Simulation summary

ordered YTa0.5Nb0.5O4 in P-1 was studied in PBE (remark: doubtful: the cell and its end members may not have kept one structure), where its YNbO4–YTaO4 mixing energy (P21/c endmembers as reference) equals 0.137 meV/atom.